Computed values

PBE predicts that Sb₃AsO₆ (P2₁) has a V/N of 19.6 A^3/atom.
r2SCAN+rVV10 gives Sr4FeO5 (Immm) a formation energy from the elements of -2.74 eV/atom.
r2SCAN predicts that lanthanum iridium boride (La₃Ir₇B₂) (R3̄m) has a magnetic moment per atom of 0.00 μB/atom.
r2SCAN+U predicts that sodium calcium cobalt fluoride (NaCaCo₂F₇) (Imma) has a largest atomic magnetic moment of 2.64 μB, a magnetization of 0.00 T and an energy of the lowest non-ferromagnetic order relative to the ferromagnetic state of -14 meV per magnetic atom.
r2SCAN gives lanthanum manganese boride (LaMn₂B₂) (I4/mmm) a V/N of 14.6 A^3/atom.
r2SCAN predicts that iron nickel germanide (FeNi₆Ge) (Fm3̄m) has a magnetic moment per atom of 0.76 μB/atom.
r2SCAN+U predicts that gadolinium aluminum tungsten oxide (GdAlWO₆) (P3̄1c) has a mass per unit volume of 7.12 g/cm3 and an energy relative to competing phases of 26 meV atom⁻¹.
r2SCAN+U gives manganese(II) perrhenate (P3̄m1) a mass per unit volume of 4.92 g/cm3 and an energy relative to competing phases of -94 meV atom⁻¹. In experiments on MnRe2O8 (phase not stated), the density is 5.12 g/cm³.